r²SCAN predicts that bismuth orthophosphate (BiPO4) (Cmcm, No. 63) has an onset of the high-absorption region (α ≥ 10/μm) of 4.401 eV, an optical reflectance for 589 nm light of 11.29 %, a refractive index at a wavelength of 589 nm of 2.012, an extinction coefficient κ (λ = 589 nm) of 0.000, a refractive index at a wavelength of 193 nm of 2.197 and an extinction coefficient κ (λ = 193 nm) of 0.775. LAK predicts that GaB3NPAs2 (Cm, No. 8) has an onset of the high-absorption region (α ≥ 10/μm) of 3.172 eV, an optical reflectance for 589 nm light of 27.82 %, a refractive index at a wavelength of 589 nm of 3.230, an extinction coefficient κ (λ = 589 nm) of 0.075, a refractive index at a wavelength of 193 nm of 2.840 and an extinction coefficient κ (λ = 193 nm) of 2.857. GGA-PBEsol predicts that tristrontium tungstate (Sr3WO6) (C2/m, No. 12) has an onset of the high-absorption region (α ≥ 10/μm) of 3.562 eV, an optical reflectance for 589 nm light of 15.86 %, a refractive index at a wavelength of 589 nm of 2.323, an extinction coefficient κ (λ = 589 nm) of 0.000, a refractive index at a wavelength of 193 nm of 2.065 and an extinction coefficient κ (λ = 193 nm) of 0.390. HSE06 predicts that KAlSe2O8 (P-3m1) (at 8 GPa) has an onset of the high-absorption region (α ≥ 10/μm) of 6.747 eV, an optical reflectance for 589 nm light of 6.416 %, a refractive index at a wavelength of 589 nm of 1.678, an extinction coefficient κ (λ = 589 nm) of 0.000, a refractive index at a wavelength of 193 nm of 1.981 and an extinction coefficient κ (λ = 193 nm) of 0.030.